Computed values

At the ωB97X-D3(BJ) level, gaseous SeCl(NMe2) (name: chloro(dimethylamido)selenium) shows a selenium–chlorine distance of 2.205 Å, a selenium–nitrogen distance of 1.779 Å and a Cl–Se–N interatomic angle of 103 °.
At the r²SCAN+rVV10 level, Pca2_1 ZrO2 with 12.5 cat.% Y clustered on adjacent cation sites and compensating V_O on 3.12% of O sites (stress-free, Zr28Y4O62 cell, uniform polarization reversal with oxygen crossing the cation planes, through Pbcm) (remark: the polar phase is strongly distorted) shows an average relative displacement of anions and cations on polarization reversal of 0.826 Å and an effective charge per anion over the polarization reversal path of -1.98 e.